{"compound": "(101) HfZnN2 surface", "space_group": "I4_1/amd", "system": "terminated by ZnN over HfN", "method": "r²SCAN", "tensile surface stress τ averaged over in-plane directions [N/m]": 0.5}